Simulation summary

3C-SiC (space group F-43m) | DFT (PBE) | ΔH_mix from the Fd-3m end members Si and C -271.6 meV per atom